Measurements on SiSSe (phase not stated) find a density of 2.67 g/cm³ (orthorhombic, shock-synthesised, X-ray density). We ran r²SCAN+D3(BJ) on SiSSe (space group Cmmm, #65) and found that its lattice constant a is 8.536 Å, its unit cell dimension b is 9.929 Å, its lattice parameter c is 3.505 Å, its volumetric mass density is 3.111 g/cm³, its average nearest-neighbor distance is 2.183 Å and its mean nearest-neighbour (NN) distance of silicon for a coordination number of 4 is 2.209 Å.